Compound  Symmetry  System  Method  Remark  Result
GeSi<sub>4</sub>C  P3m1, No. 156  -  PET-MAD-S 1.6 (machine-learned potential)  -  atomic volume 17 Å³/atom
CrTiHfN3  Imm2  (010) surface, 8.6 Å film  HSE03  doubtful  theoretical energy band gap 0.0 eV
W<sub>2</sub>Mo  C2/m, No. 12  (100) slab, thickness t = 9.5 Å  r2SCAN  -  vacuum work function 4.0 eV
1T-PtSe2  P-3m1  sheet, 3 layers  rev-vdW-DF2  -  energy of cleavage 0.4 J/m^2